r2SCAN+rVV10 with HSE06 band edges run on WS2/WSe2 bilayer finished: conduction band offset ΔEc (positive if lower in WSe2) = -0.280 eV
r2SCAN+rVV10 with HSE06 band edges run on HgI2/Mo0.75W0.25S2 bilayer finished: conduction band offset ΔEc (positive if lower in Mo0.75W0.25S2) = 0.200 eV
r2SCAN+rVV10 with HSE06 band edges run on BiOI/GaGeTe bilayer finished: conduction band offset ΔEc (positive if lower in GaGeTe) = -1.157 eV
r2SCAN+rVV10 with HSE06 band edges run on Sb2Te3 on GeI2 finished: conduction band offset ΔEc (positive if lower in GeI2) = -0.843 eV
r2SCAN+rVV10 with HSE06 band edges run on HfSe2/SnS bilayer finished: conduction band offset ΔEc (positive if lower in SnS) = -1.606 eV
r2SCAN+rVV10 with HSE06 band edges run on In2Se3-oct/GeS bilayer (remark: unreliable, as it has next to no gap) finished: conduction band offset ΔEc (positive if lower in GeS) = -2.019 eV
r2SCAN+rVV10 with HSE06 band edges run on PdSe2 on WSSe finished: conduction band offset ΔEc (positive if lower in WSSe) = -0.357 eV
r2SCAN+rVV10 with HSE06 band edges run on MoTeSe/HfSe2 bilayer finished: conduction band offset ΔEc (positive if lower in HfSe2) = 0.553 eV
r2SCAN+rVV10 with HSE06 band edges run on HfNBr on In2Se3-tet finished: conduction band offset ΔEc (positive if lower in In2Se3-tet) = -0.040 eV
r2SCAN+rVV10 with HSE06 band edges run on MgAl2S4/Mo0.5W0.5S2 bilayer finished: conduction band offset ΔEc (positive if lower in Mo0.5W0.5S2) = 1.059 eV
r2SCAN+rVV10 with HSE06 band edges run on PtSSe on ZrS2 finished: conduction band offset ΔEc (positive if lower in ZrS2) = 1.034 eV
r2SCAN+rVV10 with HSE06 band edges run on MoTeSe on CdPSe3 finished: conduction band offset ΔEc (positive if lower in CdPSe3) = -0.284 eV